formula	system	functional	remark	result
amorphous indium gallium zinc oxide with an atomic ratio of In:Ga:Zn = 1:1:2	O atom (neighbours Zn at 1.91 Å (which has 4 O), In at 2.05 Å (5 O), In at 2.26 Å (6 O)), quenched structure 1, no defects, broadening of 1 eV, energy axis shifted so the ZnO peak matches experiment	LAK with a full core hole on r2SCAN geometries	not checked against measurements; a learned potential made the glass	σ_peak (O K-edge absorption, 1st of 4 peaks) 0.76 Mb; maximum cross-section σ_max of O K-edge absorption peak 2 of 4 0.76 Mb; absolute height of the 3rd of 4 oxygen K-edge absorption peaks 0.59 Mb; O K-edge absorption cross section at the 4th of 4 peaks 0.42 Mb
amorphous InGaZnO4	O atom (neighbours Zn at 2.02 Å (which has 3 O), Zn at 2.03 Å (4 O), In at 2.16 Å (6 O), In at 2.17 Å (6 O); 2.52 Å from the defect) at an O vacancy (charge 0; the missing O was bonded to 1 Ga and 2 Zn; nearest metals Ga at 1.5 Å, Zn at 1.5 Å, Zn at 2.2 Å, Ga at 3.2 Å and Ga at 3.6 Å), 1 eV broadening, energy scale calibrated to ZnO's measured peak	r2SCAN with a full core hole	not checked against measurements; a learned potential made the glass	σ_peak (O K-edge absorption, 1st of 2 peaks) 1.10 Mb; maximum cross-section σ_max of O K-edge absorption peak 2 of 2 0.74 Mb
amorphous In-Ga-Zn oxide (In:Ga:Zn = 2:1:1)	O atom (neighbours In at 2.07 Å (which has 6 O), In at 2.09 Å (6 O), In at 2.11 Å (6 O)), defect-free, quenched sample 3, 1 eV broadening, energy scale calibrated to ZnO's measured peak	r2SCAN with half a core hole	not checked against measurements; a learned potential made the glass	σ_peak (O K-edge absorption, 1st of 2 peaks) 0.96 Mb; maximum cross-section σ_max of O K-edge absorption peak 2 of 2 1.03 Mb
amorphous In-Zn oxide (In:Zn = 1:3)	O atom (neighbours Zn at 1.92 Å (which has 4 O), In at 2.23 Å (6 O), In at 2.24 Å (5 O), In at 2.38 Å (6 O)), defect-free, quenched sample 2, 1 eV broadening, energy scale calibrated to ZnO's measured peak	r2SCAN with half a core hole	not checked against measurements; a learned potential made the glass	σ_peak (O K-edge absorption, 1st of 2 peaks) 1.14 Mb; maximum cross-section σ_max of O K-edge absorption peak 2 of 2 1.03 Mb
amorphous indium gallium zinc oxide with an atomic ratio of In:Ga:Zn = 3:1:2	O atom (neighbours Ga at 1.95 Å (which has 5 O), In at 2.05 Å (5 O), In at 2.15 Å (6 O), In at 2.35 Å (4 O); 2.9 Å from the defect) at an O vacancy (charge 0; the missing O was bonded to 3 In and 1 Zn; nearest metals Zn at 1.6 Å, In at 1.9 Å, In at 2.5 Å, In at 2.9 Å and In at 3.1 Å), 1 eV line broadening, absolute energy scale set by the measured peak of ZnO	r2SCAN with half a core hole	not checked against measurements; a learned potential made the glass; it may ionize in a larger cell	σ_peak (O K-edge absorption, 1st of 3 peaks) 0.86 Mb; maximum cross-section σ_max of O K-edge absorption peak 2 of 3 1.00 Mb; absolute height of the 3rd of 3 oxygen K-edge absorption peaks 0.90 Mb
amorphous indium gallium zinc oxide with an atomic ratio of In:Ga:Zn = 10:1:1	O atom (neighbours Ga at 2.05 Å (which has 6 O), In at 2.13 Å (6 O), In at 2.15 Å (5 O), In at 2.19 Å (6 O)), quenched structure 3, no defects, broadening of 1 eV, energy axis shifted so the ZnO peak matches experiment	LAK with a full core hole on r2SCAN geometries	not checked against measurements; a learned potential made the glass	σ_peak (O K-edge absorption, 1st of 3 peaks) 0.99 Mb; maximum cross-section σ_max of O K-edge absorption peak 2 of 3 0.75 Mb; absolute height of the 3rd of 3 oxygen K-edge absorption peaks 0.75 Mb
amorphous In-Ga-O with In:Ga = 1:1	O atom (neighbours In at 2.19 Å (which has 4 O), In at 2.20 Å (5 O), In at 2.21 Å (6 O), In at 2.24 Å (5 O); 2.76 Å from the defect) at an O vacancy (charge 0; the missing O was bonded to 2 In and 1 Ga; nearest metals Ga at 1.7 Å, In at 1.9 Å, In at 2.0 Å, Ga at 3.7 Å and In at 3.7 Å), 1 eV line broadening, absolute energy scale set by the measured peak of ZnO	r2SCAN with a full core hole	not checked against measurements; a learned potential made the glass; the structure isn't a minimum in HSE06	σ_peak (O K-edge absorption, 1st of 3 peaks) 1.09 Mb; maximum cross-section σ_max of O K-edge absorption peak 2 of 3 0.62 Mb; absolute height of the 3rd of 3 oxygen K-edge absorption peaks 0.91 Mb
amorphous In2O3	O atom (neighbours In at 2.02 Å (which has 5 O), In at 2.15 Å (6 O), In at 2.17 Å (5 O)), defect-free, quenched sample 2, 1 eV broadening, energy scale calibrated to ZnO's measured peak	LAK with a full core hole on r2SCAN geometries	not checked against measurements; a learned potential made the glass	σ_peak (O K-edge absorption, 1st of 3 peaks) 1.02 Mb; maximum cross-section σ_max of O K-edge absorption peak 2 of 3 0.51 Mb; absolute height of the 3rd of 3 oxygen K-edge absorption peaks 0.48 Mb